At the r2SCAN+rVV10 level, LiSnSbSe3 (P3m1) shows a calculated bandgap energy of 0.21 eV.